Relaxed structures from a DFT study of these cases:
- a 2-atom Ir cluster on bare monoclinic ZrO2(-111)
- a single Ir adatom on bare monoclinic ZrO2(-111)
- a 3-atom Ir cluster on bare monoclinic ZrO2(-111)
- a 4-atom Ir cluster on bare monoclinic ZrO2(-111)
- a 5-atom Ir cluster on bare monoclinic ZrO2(-111)
- a 6-atom Ir cluster on bare monoclinic ZrO2(-111)

They can include metastable forms and reference structures, such as a clean host or a free molecule. Learned potentials proposed many of the starting structures, and made any amorphous part.

A slab (Ir5O72Zr36, net moment 5 μB), relaxed in rev-vdW-DF2 with the first 36 atoms held:
113
Lattice="11.9703 0 0 -4.9808 11.1149 0 0 0 27.3" pbc="T T F"
O 8.003 3.232 2
O 2.352 6.937 2
O -3.298 10.642 2
O 10.682 0.442 2.446
O 5.032 4.147 2.446
O -0.619 7.852 2.446
O 4.436 0.532 2.537
O -1.214 4.237 2.537
O 5.106 7.942 2.537
O 8.232 0.659 2.926
Zr 9.528 2.347 2.899
O 2.582 4.364 2.926
Zr 3.877 6.052 2.899
O -3.069 8.069 2.926
Zr -1.773 9.757 2.899
O 1.8 2.027 3.142
O 8.12 5.732 3.142
O 2.47 9.437 3.142
Zr 3.832 2.599 3.155
Zr -1.819 6.304 3.155
Zr 4.501 10.009 3.155
Zr 6.307 0.128 3.431
Zr 0.589 0.353 3.428
Zr 0.657 3.833 3.431
Zr 6.909 4.058 3.428
Zr 6.976 7.538 3.431
Zr 1.258 7.762 3.428
O 5.876 2.143 3.948
O 0.226 5.848 3.948
O 6.546 9.553 3.948
O -0.562 2.257 4.149
O 5.758 5.962 4.149
O 0.108 9.667 4.149
O 8.593 3.098 4.498
O 2.943 6.803 4.498
O -2.708 10.508 4.498
O 3.755 2.958 5.126
O -1.884 6.631 5.148
O 4.437 10.365 5.153
O 6.694 0.184 5.527
O 1.029 3.929 5.516
O 7.369 7.61 5.524
O 6.563 4.014 5.743
O 0.928 7.721 5.738
O 0.239 0.307 5.751
Zr 5.541 2.069 6.076
Zr -0.114 5.768 6.052
Zr 6.207 9.483 6.051
O 4.925 7.877 6.205
O 4.259 0.46 6.258
Zr -0.263 2.307 6.347
O -1.396 4.176 6.297
Zr 6.049 5.985 6.311
Zr 0.389 9.7 6.305
Zr 2.974 7.304 6.495
Zr -2.7 11.021 6.515
O 9.761 1.709 6.607
Zr 8.606 3.548 6.554
O 4.091 5.453 6.617
O -1.585 9.132 6.553
Zr 8.454 0.156 6.802
Zr 2.794 3.831 6.758
Zr -2.848 7.547 6.758
O 1.774 1.899 7.09
O 8.129 5.551 7.112
O 2.464 9.299 7.127
O 7.316 1.971 7.26
O 1.647 5.696 7.322
O -4.011 9.394 7.312
O 4.485 2.986 7.597
O -1.031 6.724 7.664
O 5.247 10.321 7.699
O -0.277 2.749 8.402
O 6.103 6.559 8.359
O 0.356 9.97 8.382
O 3.279 7.357 8.661
O -2.368 11.014 8.653
O 8.904 3.548 8.831
O -3.194 7.456 8.846
O 8.144 0.068 8.915
O 2.467 3.757 8.902
O 6.408 3.92 9.246
O 5.555 1.418 9.279
Zr 7.809 5.454 9.313
Zr 2.165 9.2 9.306
Zr 1.381 1.853 9.445
Zr 2.048 5.768 9.404
Zr -3.61 9.437 9.4
Zr 7.469 2.055 9.557
Zr 4.47 3.275 9.639
Zr -1.091 7.08 9.635
O 0.271 0.106 9.704
Zr 5.238 10.613 9.692
O 0.974 7.594 9.806
O 0.137 5.268 9.9
Zr 5.088 7.219 9.928
Zr -0.628 10.984 9.866
O 6.465 8.861 9.996
Zr -1.18 3.639 10.075
O 3.919 5.404 10.307
O -2.275 5.571 10.263
O -1.757 9.069 10.323
O 9.977 1.457 10.406
O 3.303 1.699 10.412
O 3.98 9.072 10.392
O 0.438 2.744 10.897
O 0.996 10.077 10.943
O 6.648 6.282 10.982
Ir 6.884 0.411 11.867
Ir 8.839 1.799 11.975
Ir 7.485 4.918 12.124
Ir 6.471 2.772 12.16
Ir 9.534 3.922 12.817

A slab (Ir5O72Zr36, net moment 3 μB), relaxed in PBEsol with the first 36 atoms held:
113
Lattice="11.9703 0 0 -4.9808 11.1149 0 0 0 27.3" pbc="T T F"
O 8.003 3.232 2
O 2.352 6.937 2
O -3.298 10.642 2
O 10.682 0.442 2.446
O 5.032 4.147 2.446
O -0.619 7.852 2.446
O 4.436 0.532 2.537
O -1.214 4.237 2.537
O 5.106 7.942 2.537
O 8.232 0.659 2.926
Zr 9.528 2.347 2.899
O 2.582 4.364 2.926
Zr 3.877 6.052 2.899
O -3.069 8.069 2.926
Zr -1.773 9.757 2.899
O 1.8 2.027 3.142
O 8.12 5.732 3.142
O 2.47 9.437 3.142
Zr 3.832 2.599 3.155
Zr -1.819 6.304 3.155
Zr 4.501 10.009 3.155
Zr 6.307 0.128 3.431
Zr 0.589 0.353 3.428
Zr 0.657 3.833 3.431
Zr 6.909 4.058 3.428
Zr 6.976 7.538 3.431
Zr 1.258 7.762 3.428
O 5.876 2.143 3.948
O 0.226 5.848 3.948
O 6.546 9.553 3.948
O -0.562 2.257 4.149
O 5.758 5.962 4.149
O 0.108 9.667 4.149
O 8.593 3.098 4.498
O 2.943 6.803 4.498
O -2.708 10.508 4.498
O 3.77 2.938 5.139
O -1.868 6.655 5.14
O 4.415 10.359 5.1
O 6.67 0.222 5.494
O 1.051 3.921 5.512
O 7.356 7.583 5.51
O 0.243 0.321 5.719
O 6.577 4.019 5.724
O 0.917 7.704 5.733
Zr 5.531 2.063 6.031
Zr -0.102 5.774 6.042
Zr 6.198 9.476 6.053
O -1.393 4.181 6.172
O 4.927 7.863 6.24
O 4.265 0.469 6.264
Zr -0.275 2.292 6.278
Zr 6.048 5.997 6.299
Zr 0.404 9.703 6.298
Zr 8.629 3.61 6.475
Zr 2.963 7.316 6.515
Zr -2.691 10.981 6.508
O 9.74 1.764 6.599
O 4.073 5.432 6.564
O -1.536 9.118 6.564
Zr 8.44 0.138 6.712
Zr 2.81 3.851 6.747
Zr -2.834 7.563 6.753
O 1.797 1.873 7.065
O 8.125 5.596 7.084
O 2.431 9.307 7.056
O -3.965 9.382 7.17
O 7.298 1.997 7.273
O 1.661 5.691 7.313
O 5.141 10.429 7.51
O 4.592 2.992 7.647
O -1.061 6.632 7.678
O -0.189 2.905 8.297
O 6.039 6.278 8.362
O 0.368 10.1 8.354
O 8.928 3.658 8.631
O 3.282 7.371 8.683
O -2.425 10.987 8.672
O 8.063 0.035 8.845
O 2.472 3.727 8.849
O -3.164 7.473 8.859
O 6.184 8.858 9.128
O 0.057 0.252 9.173
Zr 1.545 1.766 9.251
Zr 7.644 2.074 9.335
Zr 7.832 5.481 9.263
Zr 2.063 5.745 9.387
Zr 2.031 9.253 9.388
Zr -3.846 9.438 9.387
Zr 4.538 3.312 9.621
Zr 5.079 10.777 9.56
O 6.595 3.878 9.739
Zr -1.093 6.945 9.661
O 0.922 7.511 9.694
O 5.747 1.532 9.832
Zr -1.2 3.49 9.863
Zr 5.115 7.305 9.876
O 0.177 5.133 9.997
Zr -0.576 10.938 9.97
O 9.508 1.714 10.194
O 3.34 1.774 10.305
O 3.921 5.344 10.255
O -2.302 5.391 10.314
O -1.458 8.947 10.357
O 3.946 9.131 10.51
O 0.232 2.249 10.848
O 1.045 10.121 10.82
O 6.793 6.402 10.864
Ir 0.246 0.23 11.375
Ir -2.815 9.67 11.735
Ir 7.287 8.009 11.89
Ir 5.455 9.627 11.94
Ir 7.378 10.029 13.45

A slab (Ir5O72Zr36, net moment 3 μB), relaxed in rev-vdW-DF2 with the first 36 atoms held:
113
Lattice="11.9703 0 0 -4.9808 11.1149 0 0 0 27.3" pbc="T T F"
O 8.003 3.232 2
O 2.352 6.937 2
O -3.298 10.642 2
O 10.682 0.442 2.446
O 5.032 4.147 2.446
O -0.619 7.852 2.446
O 4.436 0.532 2.537
O -1.214 4.237 2.537
O 5.106 7.942 2.537
O 8.232 0.659 2.926
Zr 9.528 2.347 2.899
O 2.582 4.364 2.926
Zr 3.877 6.052 2.899
O -3.069 8.069 2.926
Zr -1.773 9.757 2.899
O 1.8 2.027 3.142
O 8.12 5.732 3.142
O 2.47 9.437 3.142
Zr 3.832 2.599 3.155
Zr -1.819 6.304 3.155
Zr 4.501 10.009 3.155
Zr 6.307 0.128 3.431
Zr 0.589 0.353 3.428
Zr 0.657 3.833 3.431
Zr 6.909 4.058 3.428
Zr 6.976 7.538 3.431
Zr 1.258 7.762 3.428
O 5.876 2.143 3.948
O 0.226 5.848 3.948
O 6.546 9.553 3.948
O -0.562 2.257 4.149
O 5.758 5.962 4.149
O 0.108 9.667 4.149
O 8.593 3.098 4.498
O 2.943 6.803 4.498
O -2.708 10.508 4.498
O 4.416 10.365 5.117
O 3.767 2.941 5.154
O -1.872 6.661 5.155
O 6.678 0.223 5.51
O 1.056 3.924 5.527
O 7.362 7.587 5.525
O 0.24 0.319 5.742
O 6.571 4.014 5.746
O 0.912 7.704 5.755
Zr 5.533 2.066 6.055
Zr -0.103 5.778 6.063
Zr 6.202 9.481 6.074
O -1.397 4.179 6.188
O 4.261 0.469 6.282
Zr -0.274 2.293 6.305
Zr 6.047 5.996 6.322
O 4.928 7.863 6.262
Zr 0.404 9.706 6.325
Zr 8.626 3.603 6.499
Zr 2.961 7.311 6.537
Zr -2.693 10.977 6.532
O 9.742 1.754 6.628
O 4.07 5.428 6.582
O -1.537 9.114 6.596
Zr 8.442 0.124 6.748
Zr 2.808 3.843 6.777
Zr -2.842 7.553 6.784
O 1.796 1.873 7.098
O 8.121 5.593 7.11
O 2.432 9.304 7.086
O -3.971 9.381 7.221
O 7.293 1.988 7.316
O 1.651 5.687 7.353
O 5.146 10.402 7.562
O 4.598 2.986 7.694
O -1.066 6.615 7.722
O -0.198 2.902 8.342
O 6.021 6.26 8.404
O 0.368 10.106 8.398
O 8.927 3.655 8.667
O 3.285 7.368 8.717
O -2.413 10.998 8.717
O 8.073 0.025 8.902
O 2.474 3.73 8.895
O -3.179 7.459 8.906
O 0.067 0.249 9.233
O 6.216 8.849 9.238
Zr 1.538 1.775 9.307
Zr 7.821 5.479 9.321
Zr 7.647 2.066 9.392
Zr 2.056 5.743 9.442
Zr 2.033 9.252 9.445
Zr -3.801 9.439 9.459
Zr 5.095 10.756 9.628
Zr 4.537 3.31 9.684
Zr -1.106 6.941 9.714
O 0.912 7.514 9.743
O 6.594 3.871 9.819
O 5.744 1.519 9.883
Zr -1.206 3.488 9.929
Zr 5.107 7.287 9.941
Zr -0.579 10.94 10.03
O 0.175 5.13 10.061
O 9.507 1.712 10.272
O 3.912 5.351 10.339
O 3.331 1.781 10.388
O -2.317 5.387 10.393
O -1.514 8.951 10.372
O 3.945 9.112 10.575
O 0.246 2.279 10.918
O 6.793 6.406 10.925
O 1.036 10.105 10.893
Ir 0.239 0.246 11.485
Ir -2.821 9.676 11.855
Ir 7.273 7.996 12.033
Ir 5.439 9.64 12.06
Ir 7.372 10.05 13.587

A slab (Ir6O72Zr36), relaxed in r2SCAN+rVV10 with the first 36 atoms held:
114
Lattice="11.9703 0 0 -4.9808 11.1149 0 0 0 27.3" pbc="T T F"
O 8.003 3.232 2
O 2.352 6.937 2
O -3.298 10.642 2
O 10.682 0.442 2.446
O 5.032 4.147 2.446
O -0.619 7.852 2.446
O 4.436 0.532 2.537
O -1.214 4.237 2.537
O 5.106 7.942 2.537
O 8.232 0.659 2.926
Zr 9.528 2.347 2.899
O 2.582 4.364 2.926
Zr 3.877 6.052 2.899
O -3.069 8.069 2.926
Zr -1.773 9.757 2.899
O 1.8 2.027 3.142
O 8.12 5.732 3.142
O 2.47 9.437 3.142
Zr 3.832 2.599 3.155
Zr -1.819 6.304 3.155
Zr 4.501 10.009 3.155
Zr 6.307 0.128 3.431
Zr 0.589 0.353 3.428
Zr 0.657 3.833 3.431
Zr 6.909 4.058 3.428
Zr 6.976 7.538 3.431
Zr 1.258 7.762 3.428
O 5.876 2.143 3.948
O 0.226 5.848 3.948
O 6.546 9.553 3.948
O -0.562 2.257 4.149
O 5.758 5.962 4.149
O 0.108 9.667 4.149
O 8.593 3.098 4.498
O 2.943 6.803 4.498
O -2.708 10.508 4.498
O 3.776 2.946 5.138
O -1.881 6.658 5.14
O 4.438 10.366 5.143
O 6.711 0.212 5.516
O 1.037 3.929 5.51
O 7.364 7.601 5.522
O 0.234 0.315 5.725
O 6.565 4.001 5.73
O 0.922 7.724 5.746
Zr 5.552 2.061 6.049
Zr -0.132 5.789 6.067
Zr 6.211 9.482 6.071
O 4.261 0.483 6.207
O -1.409 4.165 6.189
O 4.931 7.864 6.231
Zr -0.286 2.3 6.29
Zr 6.045 5.996 6.285
Zr 0.4 9.724 6.322
Zr 8.617 3.59 6.495
Zr 2.964 7.3 6.496
Zr -2.688 11.017 6.474
O 9.743 1.721 6.63
O 4.068 5.429 6.558
O -1.538 9.15 6.556
Zr 2.799 3.848 6.736
Zr 8.473 0.102 6.794
Zr -2.816 7.551 6.786
O 1.761 1.913 7.043
O 8.083 5.574 7.084
O 2.471 9.284 7.108
O -3.958 9.406 7.223
O 7.299 1.971 7.325
O 1.636 5.692 7.303
O 4.586 2.973 7.664
O -1.112 6.604 7.688
O 5.184 10.299 7.672
O -0.226 2.882 8.336
O 5.982 6.336 8.349
O 0.541 10.297 8.331
O 2.615 0.082 8.607
O 8.907 3.644 8.639
O 3.239 7.342 8.65
O 2.46 3.763 8.834
O -3.268 7.407 8.85
O 8.154 0.048 8.946
O 0.149 0.208 9.257
Zr 1.477 1.809 9.254
Zr 7.793 5.506 9.287
Zr 2.127 9.209 9.33
Zr -3.561 9.531 9.345
Zr 7.675 2.057 9.398
Zr 1.985 5.748 9.379
O -1.521 9.05 9.496
Zr 4.537 3.336 9.636
O 6.372 8.838 9.642
O 0.914 7.569 9.658
Zr 5.212 10.713 9.74
O 6.577 3.886 9.759
Zr -1.16 7.05 9.764
O 5.77 1.53 9.906
Zr -1.261 3.578 9.885
Zr 5.025 7.225 9.874
Zr -0.63 11.023 9.882
O 0.123 5.195 9.98
O 9.581 1.74 10.289
O 3.326 1.844 10.298
O 3.888 5.385 10.289
O -2.38 5.364 10.351
O 3.952 9.095 10.368
O 0.369 2.635 10.934
O 6.731 6.48 10.869
O 0.989 9.996 10.975
Ir 7.548 8.246 11.481
Ir 0.732 1.165 12.11
Ir -0.503 9.534 12.134
Ir -2.88 10.2 12.061
Ir -2.166 7.821 12.431
Ir 6.615 10.261 12.464

A slab (Ir6O72Zr36, net moment 2 μB), relaxed in r2SCAN+rVV10 with the first 36 atoms held:
114
Lattice="11.9703 0 0 -4.9808 11.1149 0 0 0 27.3" pbc="T T F"
O 8.003 3.232 2
O 2.352 6.937 2
O -3.298 10.642 2
O 10.682 0.442 2.446
O 5.032 4.147 2.446
O -0.619 7.852 2.446
O 4.436 0.532 2.537
O -1.214 4.237 2.537
O 5.106 7.942 2.537
O 8.232 0.659 2.926
Zr 9.528 2.347 2.899
O 2.582 4.364 2.926
Zr 3.877 6.052 2.899
O -3.069 8.069 2.926
Zr -1.773 9.757 2.899
O 1.8 2.027 3.142
O 8.12 5.732 3.142
O 2.47 9.437 3.142
Zr 3.832 2.599 3.155
Zr -1.819 6.304 3.155
Zr 4.501 10.009 3.155
Zr 6.307 0.128 3.431
Zr 0.589 0.353 3.428
Zr 0.657 3.833 3.431
Zr 6.909 4.058 3.428
Zr 6.976 7.538 3.431
Zr 1.258 7.762 3.428
O 5.876 2.143 3.948
O 0.226 5.848 3.948
O 6.546 9.553 3.948
O -0.562 2.257 4.149
O 5.758 5.962 4.149
O 0.108 9.667 4.149
O 8.593 3.098 4.498
O 2.943 6.803 4.498
O -2.708 10.508 4.498
O -1.865 6.658 5.139
O 4.415 10.378 5.099
O 3.774 2.946 5.151
O 6.678 0.231 5.508
O 1.048 3.92 5.521
O 7.361 7.577 5.511
O 0.241 0.323 5.722
O 6.578 4.014 5.74
O 0.924 7.712 5.747
Zr -0.097 5.778 6.044
Zr 5.533 2.069 6.056
Zr 6.207 9.489 6.059
O -1.4 4.183 6.194
O 4.934 7.862 6.223
O 4.267 0.475 6.26
Zr -0.277 2.284 6.294
Zr 6.043 5.994 6.296
Zr 0.403 9.71 6.32
Zr 8.626 3.606 6.49
Zr 2.976 7.323 6.513
Zr -2.683 10.996 6.527
O 9.733 1.763 6.627
O 4.074 5.43 6.579
O -1.526 9.124 6.587
Zr 8.441 0.134 6.733
Zr 2.805 3.836 6.766
Zr -2.837 7.565 6.75
O 1.796 1.886 7.078
O 8.127 5.597 7.105
O 2.443 9.318 7.086
O -3.945 9.38 7.165
O 7.282 1.995 7.335
O 1.663 5.689 7.321
O 5.11 10.375 7.507
O 4.584 2.988 7.69
O -1.064 6.637 7.668
O -0.219 2.9 8.32
O 6.036 6.281 8.37
O 0.401 10.127 8.379
O 8.875 3.658 8.67
O 3.311 7.365 8.67
O -2.351 11.022 8.698
O 8.135 0.079 8.92
O 2.466 3.722 8.89
O -3.176 7.504 8.863
O 0.117 0.201 8.969
O 6.221 8.87 9.177
Zr 1.409 1.768 9.29
Zr 7.8 5.514 9.292
Zr 7.641 2.074 9.409
Zr 2.076 5.762 9.386
Zr 2.076 9.273 9.409
Zr -3.804 9.484 9.39
Zr -1.065 6.982 9.643
Zr 5.183 10.765 9.573
Zr 4.518 3.33 9.674
O 0.971 7.541 9.681
O 5.706 1.552 9.848
O 6.569 3.894 9.791
Zr -1.24 3.644 9.861
Zr 5.106 7.302 9.875
O 0.165 5.21 9.95
Zr -0.549 10.929 10.03
O 3.938 5.36 10.275
O -2.329 5.457 10.333
O -1.367 8.902 10.314
O 9.594 1.794 10.352
O 3.269 1.84 10.547
O 3.969 9.088 10.539
O 1.097 10.152 10.848
O 0.186 2.618 10.916
O 6.75 6.438 10.913
Ir 11.297 0.914 11.722
Ir -2.731 9.544 11.739
Ir 1.938 0.825 11.795
Ir 7.246 8.056 11.931
Ir 5.422 9.765 11.994
Ir -4.489 10.4 13.226

A slab (Ir6O72Zr36, net moment 2 μB), relaxed in r2SCAN+rVV10 with the first 36 atoms held:
114
Lattice="11.9703 0 0 -4.9808 11.1149 0 0 0 27.3" pbc="T T F"
O 8.003 3.232 2
O 2.352 6.937 2
O -3.298 10.642 2
O 10.682 0.442 2.446
O 5.032 4.147 2.446
O -0.619 7.852 2.446
O 4.436 0.532 2.537
O -1.214 4.237 2.537
O 5.106 7.942 2.537
O 8.232 0.659 2.926
Zr 9.528 2.347 2.899
O 2.582 4.364 2.926
Zr 3.877 6.052 2.899
O -3.069 8.069 2.926
Zr -1.773 9.757 2.899
O 1.8 2.027 3.142
O 8.12 5.732 3.142
O 2.47 9.437 3.142
Zr 3.832 2.599 3.155
Zr -1.819 6.304 3.155
Zr 4.501 10.009 3.155
Zr 6.307 0.128 3.431
Zr 0.589 0.353 3.428
Zr 0.657 3.833 3.431
Zr 6.909 4.058 3.428
Zr 6.976 7.538 3.431
Zr 1.258 7.762 3.428
O 5.876 2.143 3.948
O 0.226 5.848 3.948
O 6.546 9.553 3.948
O -0.562 2.257 4.149
O 5.758 5.962 4.149
O 0.108 9.667 4.149
O 8.593 3.098 4.498
O 2.943 6.803 4.498
O -2.708 10.508 4.498
O 3.767 2.945 5.131
O -1.878 6.644 5.139
O 4.435 10.367 5.147
O 6.697 0.191 5.53
O 1.045 3.92 5.511
O 7.356 7.631 5.513
O 0.248 0.311 5.743
O 6.557 4.013 5.733
O 0.917 7.709 5.727
Zr 5.56 2.066 6.079
Zr -0.11 5.765 6.051
Zr 6.182 9.497 6.066
O -1.394 4.185 6.244
O 4.915 7.871 6.194
O 4.271 0.454 6.263
Zr -0.271 2.308 6.319
Zr 6.039 6 6.292
Zr 0.395 9.696 6.289
Zr 8.603 3.581 6.507
Zr 2.969 7.291 6.483
O -1.585 9.135 6.543
Zr -2.688 11.003 6.487
O 9.766 1.73 6.559
O 4.091 5.437 6.609
Zr -2.855 7.556 6.735
Zr 8.476 0.159 6.812
Zr 2.813 3.822 6.76
O 1.806 1.875 7.084
O 8.089 5.605 7.052
O 2.446 9.274 7.085
O 7.351 1.987 7.269
O 1.649 5.679 7.316
O -4.013 9.404 7.302
O 4.506 2.951 7.612
O -1.055 6.701 7.66
O 5.209 10.315 7.701
O -0.146 2.838 8.336
O 6.091 6.573 8.342
O 0.334 9.946 8.365
O 8.911 3.745 8.649
O 3.258 7.342 8.635
O -2.399 11.047 8.645
O -3.201 7.465 8.824
O 2.502 3.74 8.911
O 3.031 11.094 8.878
O 6.471 3.903 9.238
Zr 2.17 9.162 9.248
Zr 1.476 1.791 9.307
Zr 7.804 5.5 9.251
O 5.638 1.41 9.393
Zr 2.027 5.742 9.397
Zr -3.66 9.442 9.386
Zr 7.661 2.07 9.509
O 9.748 1.617 9.566
Zr -1.104 7.058 9.63
O 0.249 0.158 9.667
Zr 4.548 3.265 9.652
O 0.95 7.57 9.793
Zr 5.171 10.746 9.752
Zr -0.613 10.973 9.823
Zr -1.308 3.615 9.872
O 0.118 5.221 9.879
Zr 5.065 7.265 9.894
O 6.454 8.888 9.996
O 3.927 5.431 10.279
O -2.313 5.561 10.27
O -1.77 9.078 10.274
O 3.948 9.063 10.348
O 3.304 1.683 10.362
O 1.016 10.114 10.935
O 0.464 2.624 10.955
O 6.666 6.307 10.95
Ir 7.013 0.408 11.738
Ir 8.759 3.079 12.135
Ir 7.053 4.779 12.068
Ir -0.949 2.201 12.178
Ir 6.276 2.584 12.214
Ir 9.264 0.637 12.476

A slab (Ir6O72Zr36, net moment 2 μB), relaxed in r2SCAN+rVV10 with the first 36 atoms held:
114
Lattice="11.9703 0 0 -4.9808 11.1149 0 0 0 27.3" pbc="T T F"
O 8.003 3.232 2
O 2.352 6.937 2
O -3.298 10.642 2
O 10.682 0.442 2.446
O 5.032 4.147 2.446
O -0.619 7.852 2.446
O 4.436 0.532 2.537
O -1.214 4.237 2.537
O 5.106 7.942 2.537
O 8.232 0.659 2.926
Zr 9.528 2.347 2.899
O 2.582 4.364 2.926
Zr 3.877 6.052 2.899
O -3.069 8.069 2.926
Zr -1.773 9.757 2.899
O 1.8 2.027 3.142
O 8.12 5.732 3.142
O 2.47 9.437 3.142
Zr 3.832 2.599 3.155
Zr -1.819 6.304 3.155
Zr 4.501 10.009 3.155
Zr 6.307 0.128 3.431
Zr 0.589 0.353 3.428
Zr 0.657 3.833 3.431
Zr 6.909 4.058 3.428
Zr 6.976 7.538 3.431
Zr 1.258 7.762 3.428
O 5.876 2.143 3.948
O 0.226 5.848 3.948
O 6.546 9.553 3.948
O -0.562 2.257 4.149
O 5.758 5.962 4.149
O 0.108 9.667 4.149
O 8.593 3.098 4.498
O 2.943 6.803 4.498
O -2.708 10.508 4.498
O 3.759 2.957 5.108
O -1.882 6.642 5.145
O 4.451 10.373 5.146
O 6.697 0.19 5.526
O 1.023 3.924 5.501
O 7.37 7.626 5.516
O 0.245 0.293 5.74
O 6.564 4.023 5.734
O 0.922 7.722 5.734
Zr 5.545 2.078 6.078
Zr -0.122 5.772 6.052
Zr 6.212 9.483 6.051
O 4.27 0.454 6.247
O 4.921 7.885 6.172
Zr -0.263 2.285 6.301
O -1.383 4.174 6.278
Zr 6.042 5.994 6.289
Zr 0.399 9.702 6.305
Zr 8.619 3.582 6.536
Zr 2.977 7.316 6.479
Zr -2.675 11.014 6.507
O 9.767 1.716 6.594
O 4.086 5.464 6.615
O -1.576 9.132 6.564
Zr 2.793 3.834 6.718
Zr -2.842 7.548 6.749
Zr 8.461 0.16 6.781
O 1.79 1.884 7.049
O 8.111 5.585 7.082
O 2.471 9.304 7.088
O 7.35 1.999 7.234
O 1.635 5.693 7.291
O -3.991 9.397 7.322
O 4.466 2.997 7.542
O -1.062 6.695 7.681
O 5.245 10.316 7.692
O -0.244 2.67 8.348
O 6.125 6.614 8.303
O 0.372 9.953 8.377
O 3.231 7.359 8.629
O 8.906 3.672 8.747
O -2.352 11.075 8.681
O 8.102 0.044 8.88
O 2.406 3.733 8.866
O -3.173 7.438 8.855
O 5.568 1.437 9.181
O 6.367 3.967 9.191
Zr 7.828 5.528 9.298
Zr 2.176 9.194 9.279
Zr 1.413 1.803 9.366
Zr 1.966 5.772 9.354
Zr -3.599 9.447 9.401
Zr 7.497 2.062 9.478
Zr 4.404 3.36 9.598
O 0.277 0.088 9.696
Zr -1.11 7.077 9.673
Zr 5.233 10.621 9.68
O 0.025 5.24 9.842
O 0.932 7.579 9.796
Zr 5.078 7.208 9.872
Zr -0.538 11.016 9.878
Zr -1.149 3.493 10.004
O 6.494 8.831 10
O 9.913 1.493 10.157
O 3.817 5.434 10.209
O -1.731 9.073 10.287
O 3.993 9.063 10.342
O 3.313 1.698 10.532
O -2.404 5.74 10.609
O 0.441 2.672 10.832
O 6.505 6.051 10.838
O 1.108 10.096 10.907
Ir 6.442 3.988 11.387
Ir 8.756 1.864 11.836
Ir 6.815 0.474 11.947
Ir 8.918 4.29 11.916
Ir 4.903 2.137 11.976
Ir 6.963 2.648 13.343

A slab (Ir6O72Zr36, net moment 4 μB), relaxed in r2SCAN+rVV10 with the first 36 atoms held:
114
Lattice="11.9703 0 0 -4.9808 11.1149 0 0 0 27.3" pbc="T T F"
O 8.003 3.232 2
O 2.352 6.937 2
O -3.298 10.642 2
O 10.682 0.442 2.446
O 5.032 4.147 2.446
O -0.619 7.852 2.446
O 4.436 0.532 2.537
O -1.214 4.237 2.537
O 5.106 7.942 2.537
O 8.232 0.659 2.926
Zr 9.528 2.347 2.899
O 2.582 4.364 2.926
Zr 3.877 6.052 2.899
O -3.069 8.069 2.926
Zr -1.773 9.757 2.899
O 1.8 2.027 3.142
O 8.12 5.732 3.142
O 2.47 9.437 3.142
Zr 3.832 2.599 3.155
Zr -1.819 6.304 3.155
Zr 4.501 10.009 3.155
Zr 6.307 0.128 3.431
Zr 0.589 0.353 3.428
Zr 0.657 3.833 3.431
Zr 6.909 4.058 3.428
Zr 6.976 7.538 3.431
Zr 1.258 7.762 3.428
O 5.876 2.143 3.948
O 0.226 5.848 3.948
O 6.546 9.553 3.948
O -0.562 2.257 4.149
O 5.758 5.962 4.149
O 0.108 9.667 4.149
O 8.593 3.098 4.498
O 2.943 6.803 4.498
O -2.708 10.508 4.498
O -1.863 6.661 5.138
O 4.426 10.375 5.107
O 3.767 2.945 5.151
O 6.679 0.223 5.503
O 1.051 3.921 5.523
O 7.357 7.591 5.513
O 0.243 0.327 5.725
O 6.567 4.014 5.732
O 0.921 7.704 5.745
Zr 5.529 2.069 6.05
Zr -0.097 5.775 6.047
Zr 6.208 9.491 6.068
O -1.398 4.183 6.187
O 4.932 7.865 6.235
O 4.268 0.473 6.255
Zr -0.277 2.287 6.301
Zr 6.04 5.996 6.297
Zr 0.408 9.701 6.311
Zr 8.623 3.613 6.476
Zr 2.977 7.314 6.516
Zr -2.68 11.009 6.525
O 9.733 1.762 6.628
O 4.072 5.426 6.586
O -1.522 9.127 6.599
Zr 8.445 0.128 6.731
Zr -2.838 7.566 6.747
Zr 2.801 3.829 6.778
O 1.785 1.888 7.096
O 8.112 5.601 7.073
O 2.454 9.3 7.067
O -3.937 9.397 7.169
O 7.284 1.993 7.298
O 1.664 5.689 7.335
O 5.131 10.392 7.54
O 4.576 2.978 7.694
O -1.074 6.62 7.673
O -0.216 2.894 8.324
O 6.031 6.294 8.37
O 0.436 10.138 8.36
O 8.861 3.685 8.633
O 3.308 7.389 8.707
O -2.363 11.068 8.701
O -3.205 7.468 8.841
O 8.101 0.053 8.884
O 2.46 3.711 8.903
O 0.119 0.215 9.069
O 6.261 8.858 9.184
Zr 1.43 1.768 9.34
Zr 7.797 5.507 9.27
Zr 7.621 2.078 9.357
Zr 2.059 5.759 9.403
Zr 2.097 9.265 9.399
Zr -3.779 9.482 9.376
Zr -1.085 6.963 9.646
Zr 5.169 10.822 9.597
Zr 4.516 3.34 9.68
O 0.953 7.535 9.686
O 5.696 1.544 9.85
Zr -1.273 3.604 9.847
O 6.552 3.887 9.758
Zr 5.124 7.328 9.886
O 0.155 5.181 9.962
Zr -0.517 10.934 9.997
O -1.419 8.935 10.147
O 9.496 1.773 10.217
O -2.345 5.426 10.33
O 3.922 5.353 10.28
O 4.045 9.181 10.535
O 3.269 1.844 10.573
O 1.082 10.11 10.844
O 0.116 2.537 10.916
O 6.721 6.359 10.923
Ir -2.75 9.296 11.709
Ir 2.205 0.631 11.883
Ir -0.327 0.867 11.961
Ir 7.271 7.894 12.008
Ir 5.625 9.737 11.997
Ir -4.327 10.162 13.355
